formula; system; theory; remark; result
reaction 2 Co(acac)2(g) + 1/2 Si2Cl6(g) + 31/2 H2(g) → Co2Si(s) + 10 C2H4(g) + 3 HCl(g) + 8 H2O(g); acac: acetylacetonate; rev-vdW-DF2; this method missed its lab check, putting depositions too far uphill; "ΔE_rxn (electronic) 1.61 eV; free energy of reaction, ΔGr, at 200 °C and a partial pressure of 1 bar for each gas -0.90 eV; free energy of reaction, ΔGr, at 300 °C and a partial pressure of 1 bar for each gas -1.77 eV; free energy of reaction, ΔGr, at 400 °C and a partial pressure of 1 bar for each gas -2.57 eV"
α-quartz SiO2(0001) with 9.7 geminal silanols per nm², then modified (OH replaced by F: 6.3 per nm²); recoil ejection of SiF2 from the surface, kick along the outward normal to the group SiF2 as a whole, which has 2 Si-O bonds to the surface and whose Si lies 1.28 Å below the highest atom, 1.44 nm² cell at 0 K, one trajectory after a recoil of 17.77 eV; r²SCAN molecular dynamics; may be off, as the trajectory didn't conserve energy well; "ΔPE at 278.23 fs 11.26 eV; ΔPE at 344.23 fs 12.55 eV"
clean amorphous InGaZnO₄ surface; "C atom (bonded to 3 H and Ga; C-Ga 1.95 Å) of intact adsorbed GaMe3, adsorbate coverage of 0.86 per nm²"; HSE06 ΔSCF on r²SCAN+rVV10 geometries; "not checked against measurements; one small patch, and a learned potential made the glass; at best metastable, as a reacted form is lower"; ΔEB(C 1s) relative to gas-phase TMGa (C bound to 3 H and Ga) -0.50 eV
gaseous AsH2Cl; name: chloroarsine; r²SCAN-D4//ωB97X-D3(BJ); this method's mean absolute error is over its lab check's limit; IE_v 10.13 eV
aqueous [Ni(C3H4N2)(H2O)5]²⁺; "octahedral, triplet, ligand bound by 1 ring N, protonated at ring N; ligand, in any protonation state: imidazole"; B3LYP-D4/C-PCM with 12 explicit outer waters; -; "mean Ni–N_ring bond distance 2.049 Å; mean Ni–O(aqua) distance 2.113 Å; number of H-bonds donated to outer-shell waters 9; number of hydrogen bonds donated to the solute by outer-shell water molecules 2"
cleavage of the Ge–Si bond by aqueous F⁻ in the GeF₃-SiH₃ cluster model of SiGe; 3 additional explicit H₂O, etchant at 1 mol L⁻¹, associative reaction path; ωB97M-V/SMD//B3LYP-D4; "this method missed its lab check; ωB97M-V's barriers for Ge and SiGe are far above those from measured etch rates"; "Gibbs free energy of activation ΔG‡ at 25 °C for the greatest climb from the reactants or any previously reached minimum 160.0 kJ mol⁻¹; base-10 logarithm of the per-bond Eyring rate in s⁻¹ at 25 °C and an etchant concentration of 1 mol L⁻¹ -15.2; log10 of the bimolecular Eyring rate constant per bond (L mol⁻¹ s⁻¹, 25 °C, dilute limit) -12.5"
C54 TiSi2(001) / about 5 Å of melt-quenched TiN / C54 TiSi2(001) junction; mean of 3 small samples, listed from the bottom up, close-packed rows parallel, with a the shortest axis and c the longest; r2SCAN; "this method missed its lab check; a learned potential made the glass; the film has reacted with the leads; the parted faces rebuild; it has moments that may be an artifact"; relaxed work of separation at the weakest unrelaxed cut 2.71 J m⁻²
gas-phase reaction Fe(dmap)2 + H2O → Fe(OH)(dmap) + Hdmap; dmap: 1-dimethylamino-2-propoxo; transition-state theory on PBE0-D3(BJ); "not checked against measurements; the saddle lies below the separated products; a ground state's spin is unsure; the reactants first form a complex; the barrier from the reactants' complex may be much higher"; "lg(k′/s⁻¹) at 200 °C and 100 Pa coreactant partial pressure, pseudo-first-order 4.0; lg(k′/s⁻¹) at 300 °C and 100 Pa coreactant partial pressure, pseudo-first-order 4.5; lg(k′/s⁻¹) at 400 °C and 100 Pa coreactant partial pressure, pseudo-first-order 4.2"